{"formula": "tetragonal RuNi2Nb2", "sg": "P4/mbm", "xc": "r2SCAN", "L*": 81, "redness (a*)": -1, "color parameter b*": -3, "CIELAB chroma": 3}
{"formula": "RuCuZnAl", "sg": "Pmmm", "xc": "r2SCAN", "L*": 73, "redness (a*)": 4, "color parameter b*": 7, "CIELAB chroma": 7}
{"formula": "ScTa5C6", "sg": "C2/m", "xc": "r2SCAN", "L*": 67, "redness (a*)": 13, "color parameter b*": 15, "CIELAB chroma": 19}
{"formula": "trigonal Al2C", "sg": "P-3m1", "xc": "r2SCAN", "L*": 70, "redness (a*)": 0.00, "color parameter b*": -2, "CIELAB chroma": 2}
{"formula": "orthorhombic MoNb6Ta", "sg": "Cmmm", "xc": "r2SCAN", "L*": 80, "redness (a*)": 1, "color parameter b*": -1, "CIELAB chroma": 1}
{"formula": "orthorhombic CuZrSi", "sg": "Pnma", "xc": "r2SCAN", "L*": 75, "redness (a*)": 0.00, "color parameter b*": 3, "CIELAB chroma": 3}
{"formula": "tetragonal AlAu2Cu4", "sg": "I4/mmm", "xc": "r2SCAN", "L*": 82, "redness (a*)": 4, "color parameter b*": 9, "CIELAB chroma": 10}
{"formula": "antiperovskite Sc3AlC", "sg": "Pm-3m", "xc": "r2SCAN", "L*": 74, "redness (a*)": -1, "color parameter b*": -13, "CIELAB chroma": 13}
{"formula": "hexagonal Zn3PtNb2", "sg": "P63/mmc", "xc": "r2SCAN", "L*": 78, "redness (a*)": 3, "color parameter b*": 1, "CIELAB chroma": 3}
{"formula": "orthorhombic Ag2Mg4Ca", "sg": "Cmmm", "xc": "r2SCAN", "L*": 92, "redness (a*)": 0.00, "color parameter b*": 4, "CIELAB chroma": 4}
{"formula": "orthorhombic Au3Pd2Mg3", "sg": "Pmmm", "xc": "r2SCAN", "L*": 83, "redness (a*)": -2, "color parameter b*": 8, "CIELAB chroma": 8}
{"formula": "rhombohedral Ni4SrSb2", "sg": "R-3m", "xc": "r2SCAN", "L*": 74, "redness (a*)": 4, "color parameter b*": 8, "CIELAB chroma": 9}
{"formula": "Zn7Ga3", "sg": "C2/m", "xc": "r2SCAN", "L*": 91, "redness (a*)": 0.00, "color parameter b*": -2, "CIELAB chroma": 2}
{"formula": "hexagonal Ag2Mg3Ca", "sg": "P6/mmm", "xc": "r2SCAN", "L*": 90, "redness (a*)": -2, "color parameter b*": 4, "CIELAB chroma": 4}
{"formula": "tetragonal Zn2AgPt9", "sg": "P4/mmm", "xc": "r2SCAN", "L*": 86, "redness (a*)": 1, "color parameter b*": 5, "CIELAB chroma": 5}
{"formula": "monoclinic SnInPd2Sr", "sg": "P21/m", "xc": "r2SCAN", "L*": 85, "redness (a*)": -5, "color parameter b*": 17, "CIELAB chroma": 17}
{"formula": "trigonal Cu2IrHf3", "sg": "P-3m1", "xc": "r2SCAN", "L*": 78, "redness (a*)": 1, "color parameter b*": 13, "CIELAB chroma": 13}
{"formula": "NiCu", "sg": "P-3m1", "xc": "r2SCAN", "L*": 86, "redness (a*)": 0.00, "color parameter b*": 3, "CIELAB chroma": 3}
{"formula": "trigonal Al2Au2AgLa", "sg": "P-3m1", "xc": "r2SCAN", "L*": 77, "redness (a*)": 4, "color parameter b*": 4, "CIELAB chroma": 6}
{"formula": "SrMg2AuSi", "sg": "I4mm", "xc": "r2SCAN", "L*": 80, "redness (a*)": -4, "color parameter b*": -1, "CIELAB chroma": 5}
{"formula": "orthorhombic CuNi3", "sg": "Cmmm", "xc": "r2SCAN", "L*": 86, "redness (a*)": 0.00, "color parameter b*": 3, "CIELAB chroma": 3}
{"formula": "orthorhombic AlHf3Sc2", "sg": "Cmmm", "xc": "r2SCAN", "L*": 79, "redness (a*)": 3, "color parameter b*": 4, "CIELAB chroma": 5}
{"formula": "hexagonal Ru3VY2", "sg": "P63/mmc", "xc": "r2SCAN", "L*": 82, "redness (a*)": 2, "color parameter b*": 0.00, "CIELAB chroma": 2}
{"formula": "tetragonal MnCuSr2O3S", "sg": "P4/nmm", "xc": "r2SCAN", "L*": 48, "redness (a*)": 0.00, "color parameter b*": -2, "CIELAB chroma": 2}